Simulation summary

ScLaSi2O7 in C2, #5 by DFT-PBE → average of the 6 shortest interatomic distances from the La site 2.448 Å